Computed values

compound & symmetry & method & result \\
\hline
Li$_2$BaGeTeSe$_3$ & No. 8 & r2SCAN+rVV10 & calculated E$_g$ (direct) 1.29 eV; calculated E$_g$^SOC 1.27 eV \\
Ba$_2$La$_2$Cu$_2$Ti$_2$O$_{11}$ & No. 123 & HSE06 & calculated E$_g$ (direct) 3.28 eV \\
CdGaBr$_5$ & No. 15 & r2SCAN+rVV10 & calculated E$_g$ (direct) 2.30 eV \\
BaSnV$_2$O$_8$ & No. 12 & HSE06 & calculated E$_g$ (direct) 5.12 eV; calculated E$_g$^SOC 4.84 eV; calculated smallest direct gap including spin–orbit coupling (SOC) 5.12 eV \\